Within r²SCAN, Y2SnGe (C2/m) (2 + 2 superlattice) is found to have a N(E) within ~0.4 eV of EF of 0.483 states/eV per atom.
W4B3C3 (Amm2) (1 + 1 superlattice) was studied in PBEsol (remark: doubtful: the cells may differ in a second way, such as a distortion that only some of them made, so their differences needn't come from the stated change), where its N(E) within ~0.4 eV of EF equals 0.368 states/eV per atom.
Within PBEsol, TaTiCo₆ (P4/nmm) (periodic 2/2 multilayer) (remark: doubtful) is found to have a N(E) within ~0.4 eV of EF of 1.249 states/eV per atom, a spin polarization near the Fermi level of -28.68 % and a maximum site-projected spin moment of 1.064 μB.
Within r²SCAN, Mg2YSiGe (Cmme) (2 + 2 superlattice) is found to have a N(E) within ~0.4 eV of EF of 0.406 states/eV per atom.